DFT results

## CdTe [P6_422], at T = 300 K
r2SCAN+rVV10 results
lattice contribution to the thermal conductivity parallel to a: 1.2 W/mK
lattice contribution to the b-axis thermal conductivity: 1.2 W/mK
κL along c: 1.4 W/mK
lab value: CdTe (F-43m): thermal conductivity = 0.06 W/(cm K) (300 K); CdTe (sphalerite, F-43m): thermal conductivity = 5.85 W/(m K) (300 K)

## SrSbO2Cl [Cmcm], at T = 300 K
r²SCAN results
κL: 4.6 W/mK
lattice thermal conductivity κ_pure of isotopically pure material: 4.6 W/mK
lattice contribution to the thermal conductivity with 100 nm grains: 3.6 W/mK
lattice contribution to the thermal diffusivity: 2.4 mm²/s
constant-volume heat capacity: 1.89 MJ/(m³ K)
specific-heat-weighted anharmonic phonon linewidth in percent of frequency: 2.3